Task: estimate the DFT-PBE result for In3GaO6 in R-3.
Answer: E_f -1.59 eV atom⁻¹

Q: What does DFT-PBEsol give for Al2NP in R3m (+2% biaxial strain in the (11-20) plane)?
A: The strain component in the direction normal to (11-20) is -1.533 %.